Computed values

r2SCAN+rVV10 run on SiO2(101) (α-cristobalite, 4.9 single silanols/nm²), band of the C-N stretch of N bonded to C and Mo (mixed with the skeletal bend at C bonded to three C and N; Mo-N stretch of N bonded to C and Mo; one mode per cell) at the reacting site after the step O-H* + Mo(NtBu)2(NMe2)2 → O-Mo(NtBu)2(NMe2)* + HNMe2, 1.6 nm² per periodic cell (remark: the product may have lower forms) finished: mean length of the stretching bonds = 1.444 Å, Cartesian force constant between the bond's two atoms (along the bond) = 15.0 eV/Å², share of the named motion in the band = 29 %
ωB97M-V//r2SCAN+rVV10 run on chlorinated (-111)-oriented slab of monoclinic HfO2 with 9.2 × 10¹⁴ chlorine atoms per cm², reaction Hf* + 4 Cl* + 3 HBr(g) → Hf vacancy + HfClBr3(g) + 3 HCl(g) at a top Hf atom (originally bonded to 4 O and 3 Cl), 1.31 nm² slab cell (remark: r2SCAN+rVV10 missed its lab check on which materials etch; includes the strain of a crowded layer; may include a rearrangement of the surface) finished: overall reaction energy per atom removed = 1.78 eV
r2SCAN with semicore states run on non-crystalline InGaZnO4, O atom (bonded to 2 In, 1 Ga and 1 Zn at 1.80 to 2.37 Å), defect-free, melt-quenched sample 7 (remark: such values missed their lab check; a learned potential made the glass; the sign means little, as η is near 1) finished: quadrupole coupling C_Q of ¹⁷O = -3.53 MHz
HSE06 run on 4H-SiC (P63mc), vacancy–magnesium defect pair (V_Si–Mg_Si), 4H polytype, charge state +1, S = 3/2, both on quasi-cubic Si sites, approximately C1 symmetry (remark: such values missed their lab check; a state with opposed spins is lower; the ground state is unsure; not corrected for spin contamination; values under 150 MHz may be the supercell's) finished: zero-field splitting D (spin-spin part only) = -1025 MHz, size of the zero-field splitting E (spin-spin part only) = 67 MHz
rev-vdW-DF2//r2SCAN+rVV10 run on bare Ru(0001), reaction HfCpCl3 → Hf(C5H5)Cl2* + Cl* (HfCpCl3 = trichloro(cyclopentadienyl)hafnium) at a full inhibitor layer of aniline (bound by aniline → C6H6N* + ½ H2; 1.9 per nm²), 1.57 nm² cell (remark: not checked against measurements; the inhibitors move aside, over an unknown barrier) finished: reaction energy (from the separated reactants to the adsorbed products) = -1.00 eV
LAK on r2SCAN geometries run on amorphous In-Zn mixed oxide with a molar In-to-Zn ratio of 1:3, In atom (bonded to 5 O at 2.11 to 2.22 Å), defect-free, melt-quenched sample 1 (remark: such values missed their lab check, which had only other elements; a learned potential made the glass) finished: quadrupole coupling C_Q of ¹¹⁵In = 229 MHz
scalar-relativistic Hartree-Fock run on an isolated pair of neutral Ca and Ba atoms, lowest electronic state found, relative to the separate atoms (remark: not checked against measurements) finished: interaction energy (0.25 Å apart) = 11287.1 eV, interaction energy (0.3 Å apart) = 7268.8 eV, interaction energy (0.35 Å apart) = 4913.7 eV, interaction energy (0.4 Å apart) = 3469.4 eV, interaction energy (0.45 Å apart) = 2537.4 eV, interaction energy (0.5 Å apart) = 1890.4 eV
RPBE//rev-vdW-DF2 run on α-Zn3P2 (P42/nmc) (remark: not checked against measurements) finished: harmonic free energy of formation at 200 °C (from solid Zn and black phosphorus) = -0.245 eV/atom, harmonic free energy of formation at 300 °C (from solid Zn and black phosphorus) = -0.248 eV/atom, harmonic free energy of formation at 400 °C (from solid Zn and black phosphorus) = -0.250 eV/atom
HSE06 + Boltzmann transport with a constant mean free path run on Mg2Tl (P-62m), crystal structure from r2SCAN (remark: the same calculation in r2SCAN missed its lab check) finished: apparent carrier density from the size of the mean Hall coefficient at 295 K = 6.29 ×10²² cm⁻³, Hall mobility at 295 K per nm of mean free path = 0.616 cm²/(V s)
r2SCAN+rVV10 run on bare RuAl (110) substrate, O atom (bonded to C, and to Al and Ru of the surface) of intact adsorbed acetic acid, surface coverage 1.00 nm⁻² finished: bond length O-C = 1.35 Å, bond length O-Al (to the surface) = 1.93 Å, bond length O-Ru (to the surface) = 2.21 Å, height above the adsorbate-free surface's top heavy atom = 1.6 Å
PBEsol + transition-state theory with r2SCAN vibrations run on Ta2Si (I4/mcm), 0.2 at.% excess Ta (remark: the same calculation in r2SCAN missed its lab check on diffusion in compounds; a lower path may exist) finished: Arrhenius activation energy at 300 °C of the net-transport (not tracer) diffusivity of whole formula units (along c) = 2.32 eV, log10 of the net-transport (not tracer) diffusivity of whole formula units in cm²/s at 100 °C (along c) = -34.9, log10 of the net-transport (not tracer) diffusivity of whole formula units in cm²/s at 300 °C (along c) = -23.9, log10 of the net-transport (not tracer) diffusivity of whole formula units in cm²/s at 400 °C (along c) = -20.9
r2SCAN run on W (Im-3m), stretched equally in all directions within (111), thickness unconstrained (remark: past the first instability in r2SCAN) finished: in-plane normal stress (along [1-10], at the highest stress, positive in tension) = 52.8 GPa, in-plane normal stress (perpendicular to [1-10] in the plane, at the highest stress, positive in tension) = 52.8 GPa, shortest W-W distance (among the unstrained crystal's neighbours, at the highest stress) = 2.52 Å, longest W-W distance (among the unstrained crystal's neighbours, at the highest stress) = 3.53 Å
optB86b-vdW on r2SCAN geometries run on HfN (Fm-3m), solute Ru atoms, rich limits from the elemental reference phases or the onset of spontaneous vacancy formation, neglecting secondary compound phases (remark: not checked against measurements; this route is in doubt) finished: equilibrium activation energy of diffusion as an interstitial, from its most stable site (Hf-rich) = 5.53 eV, equilibrium activation energy of diffusion as an interstitial, from its most stable site (N-rich) = 7.07 eV
HISS run on V_O near the orthorhombic Hf0.5Zr0.5O2(100)/amorphous SiO2 interface, 3.0 Å from interface 2 on the o-Hf0.5Zr0.5O2 side, site with 2 Hf and 1 Zr neighbours (remark: one site in one model; the same calculation in HSE06 missed its lab check) finished: transition level above valence band of orthorhombic Hf0.5Zr0.5O2 (+2/+1) = 4.85 eV
r2SCAN molecular dynamics run on F-modified H-Si(111) (originally one H on each top Si, 5.2 F/nm² in place of H), recoil ejection of SiF from the surface, 1.15 nm² cell, 0 K, one simulation of a 7.459 eV kick along the outward normal to the whole SiF unit, which is anchored by 3 Si-Si bonds and whose Si sits 1.62 Å below the top atom finished: magnetic moment within the SiF's atomic spheres (at 10.3 fs) = 0.00 μB, magnetic moment within the SiF's atomic spheres (at 20.8 fs) = 0.00 μB, magnetic moment within the SiF's atomic spheres (at 34.3 fs) = 0.17 μB, magnetic moment within the SiF's atomic spheres (at 52.3 fs) = 0.08 μB, magnetic moment within the SiF's atomic spheres (at 76.3 fs) = 0.12 μB, magnetic moment within the SiF's atomic spheres (at 106.3 fs) = 0.19 μB
rev-vdW-DF2 run on sublimation 1/2 Al2(C6H11O)2Cl4(s) → AlC6Cl2H11O(g) (C6H11O has SMILES [O-]C1CCCCC1), molecular crystal in the P-1 structure, primitive cell of 1 formula unit (remark: this method missed its lab check on differences between like compounds) finished: change in zero-point energy on sublimation = -4.8 kJ/mol